First-principles data

With transition-state theory on HSE06-D3(BJ)//r2SCAN+rVV10, we obtain for the reaction OMe* + BuSH → SBu* + MeOH (BuSH = butanethiol) on α-cristobalite SiO2(101) with a surface OCH3 density of 4.9 nm⁻² (10 Pa gas pressure, 1.63 nm² cell) (remark: r2SCAN+rVV10 missed its lab check on sticking probabilities) a log10 of the net rate per site in s⁻¹ at 150 °C, for this reaction in the absence of competing ones of -19.9, a log10 of the net rate per site in s⁻¹ at 250 °C, for this reaction in the absence of competing ones of -16.4, a log10 of the net rate per site in s⁻¹ at 350 °C, for this reaction in the absence of competing ones of -14.0 and a log10 of the net rate per site in s⁻¹ at 450 °C, for this reaction in the absence of competing ones of -12.3.
Calculations on the reaction Ta(NMe2)5 → Ta(NMe2)4* + NMe2* (Ta(NMe2)5 = pentakis(dimethylamido)tantalum) at a full inhibitor layer of butanethiol (bound by BuSH → C4H9S* + ½ H2; 5.7 per nm²), less one molecule per cell, on bare Ru(0001) slab (10 Pa gas pressure, 1.57 nm² cell) with transition-state theory on r2SCAN+rVV10 (remark: not checked against measurements; from a constrained structure, not a true saddle; the final products' energy is unknown; with estimated vibrations) yield a log10 of the net rate per site in s⁻¹ at 150 °C, for this reaction in the absence of competing ones of -74.9, a log10 of the net rate per site in s⁻¹ at 250 °C, for this reaction in the absence of competing ones of -61.9 and a log10 of the net rate per site in s⁻¹ at 350 °C, for this reaction in the absence of competing ones of -53.0.